Calculated properties

formula	case	functional	remark	result
α-cristobalite SiO2(101) with 4.9 single silanols per nm²	band of the O-H stretch of hydrogen-bonded OH bonded to Si (the lower in wavenumber of 2 such; one mode per cell) at the reacting site after the step O-H* + SiMe3(NEt2) → O-SiMe2(NEt2)* + CH4, 1.6 nm² cell	r2SCAN+rVV10	such values missed their lab check in r2SCAN+rVV10; the product may have lower forms	harmonic vibrational wavenumber ν̃ 2492 cm-1; ν̃_harm with H replaced by ²H 1838 cm-1
otherwise hydrogen-terminated Si(110) surface	band of the Si-H stretch of SiH bonded to three Si (the lower in wavenumber of 2 such; one mode per cell) at the reacting site after the step GaCl3(g) → GaCl2* + Cl* (at two bonded surface atoms (bare Si and bare Si)), cell covering 1.3 square nanometres	r2SCAN+rVV10	the product may have lower forms	harmonic vibrational wavenumber ν̃ 2123 cm-1; Morse estimate of the anharmonic vibrational wave number 2042 cm-1; ν̃_harm with H replaced by ²H 1526 cm-1